First-principles data

| formula | symmetry | system | method | remark | formation energy from the elements [eV atom⁻¹] |
|---|---|---|---|---|---|
| SnSi | P21, no. 4 | - | DFT-HSE06 | - | 0.26 |
| SrTcO3 | C2/m, no. 12 | - | r²SCAN+D3(BJ)-ATM | - | -2.31 |
| Ag2In2GeO6 | C2/m, no. 12 | - | DFT-PBEsol | - | -1.19 |
| Ge2SnF8 | C2/m, no. 12 | - | vdW-DF3-opt2 | doubtful: it includes the strain energy of another functional's geometry | -2.31 |
| BaPb2Br3I3 | P-6, no. 174 | - | DFT-PBEsol | - | -1.35 |
| Ti4Pd2Si3Ge | Amm2, no. 38 | - | optB88-vdW | doubtful: it includes the strain energy of another functional's geometry | -0.64 |
| RuInI6 | C2, no. 5 | two-dimensional structure, 1 monolayer | MACE-MPA-0+D3(BJ) (machine-learned potential) | - | -0.55 |
| SrTaNO2 | Ima2 | - | DFT-PBEsol | - | -2.53 |
| Mn2Au10AlIn | I4/mmm | - | DFT-r2SCAN | - | -0.19 |
| SrFeB | P4/nmm, no. 129 | - | DFT-r2SCAN | doubtful: it includes the strain energy of another functional's geometry | -0.08 |
| In3Se | R-3m, no. 166 | - | DFT-r2SCAN | - | -0.28 |
| Hf2TiSnS6Se2 | Cm | - | r²SCAN+D3(BJ) | - | -1.36 |